* Tl₂GeSe₃ in P1̄: r2SCAN bulk modulus 16 GPa
* Pd₇Se₄ in P2₁2₁2: r2SCAN+rVV10 bulk modulus 128 GPa
* SrGa₂Te₄ in Cccm: r2SCAN+rVV10 bulk modulus 28 GPa
* Ac₂Cu in C2/m: r2SCAN+rVV10 bulk modulus 34 GPa
* CaZnTeS in R3m: r2SCAN bulk modulus 43 GPa
* Cd₂Sn₃O₈ in P4₃32: r2SCAN bulk modulus 116 GPa
* SrHgSn in P6₃/mmc: r2SCAN+rVV10 bulk modulus 41 GPa
* TiVGeC in P6₃mc: r2SCAN bulk modulus 178 GPa
* Y4Cu2AuSb8 in P-4m2: r2SCAN+rVV10 bulk modulus 77 GPa
* Cu₃AsSeS₃ in Cm: r2SCAN bulk modulus 78 GPa
* CaCd2ZnSe4 in I-42m: r2SCAN+rVV10 bulk modulus 50 GPa
* calcium sulphite (CaSO₃) in Pnma: r2SCAN bulk modulus 69 GPa
* Y₃CBi in Cmmm: r2SCAN+rVV10 bulk modulus 73 GPa
* Y₃RuGe₂ in Pnma: r2SCAN bulk modulus 80 GPa
* Bi₃PS₂ in C2/c: r2SCAN+rVV10 bulk modulus 55 GPa
* CoScTe in F4̄3m: r2SCAN bulk modulus 121 GPa
* Sn(OH)Br in C2/m: r2SCAN+rVV10 bulk modulus 20 GPa
* Y₄AsTe₃ in Cmmm: PBEsol bulk modulus 69 GPa
* Li₂In₅ in P4/mbm: r2SCAN bulk modulus 39 GPa
* CdFe2(AsO4)2(OH)2 in P21/c: r2SCAN+U bulk modulus 80 GPa
* Tb₂RhIr in Fm3̄m: r2SCAN bulk modulus 131 GPa
* BaGdZn₂Ge₂ in P6₃/mmc: r2SCAN bulk modulus 63 GPa
* BCTSe (BaCu₂SnSe₄) in Ama2: r2SCAN bulk modulus 41 GPa
* La4Cu in I4/m: r2SCAN bulk modulus 30 GPa